Calculated properties

- monoclinic HfO2 [P21/c], Ta on Hf's site next to interstitial H, charge +1, spin 1/2, about C1 symmetry, nucleus: Hf with 7 O at 2.04 to 2.24 Å, 3.37 Å from the atom with the most spin: DFT-HSE06 (remark: hardly checked against measurements for such a metal; this charge is never the stable one; the isotropic part lacks core polarization) hafnium-177 hyperfine interaction tensor eigenvalue closest to zero 22.1 MHz, principal component of A(¹⁷⁷Hf) with the second-largest magnitude 23.4 MHz, largest-magnitude principal value of the ¹⁷⁷Hf hyperfine tensor 23.9 MHz
- ordered Hf0.5Zr0.5O2 [Pc, #7], N_{O}–N_{O} pair, polar orthorhombic phase, Hf and Zr in alternate (001) planes, charge -1, spin 1/2, on the O site with 2 Hf and 1 Zr at a mean 2.11 Å and the O site with 2 Hf and 2 Zr at a mean 2.19 Å, about C1 symmetry, nucleus: Hf with 6 O at 2.04 to 2.25 Å and 1 N at 2.17 Å, 2.17 Å from the atom with the most spin: DFT-HSE06 (remark: this charge is never the stable one; the isotropic part lacks core polarization) hafnium-177 hyperfine interaction tensor eigenvalue closest to zero -17.5 MHz, principal component of A(¹⁷⁷Hf) with the second-largest magnitude -18.5 MHz, largest-magnitude principal value of the ¹⁷⁷Hf hyperfine tensor -19.9 MHz